Computed values

crystal & symmetry & case & theory & remark & result \\
\hline
monoclinic InScO$_{3}$ (indium scandium oxide) & C2/m, No. 12 & P = 10 GPa & SevenNet-0 (machine-learned potential) & - & volume 12.2 Å³ per atom \\
hexagonal Co-Pd compound CoPd & P6$_{3}$/mmc, No. 194 & - & PBE & doubtful: it includes the strain energy of another functional's geometry & formation energy 0.11 eV per atom \\
cubic CoFeGa$_{4}$O$_{8}$ (cobalt iron gallium oxide) & F-43m, No. 216 & P = 9 GPa & PBEsol & - & volume 10.0 Å³ per atom \\
hexagonal Zr-Cu-Pb compound Zr$_{5}$CuPb$_{3}$ & P6$_{3}$/mcm, No. 193 & P = 1 GPa & MACE-MPA-0 (machine-learned potential) & without LO-TO splitting & highest zone-center phonon frequency 206 cm⁻¹ \\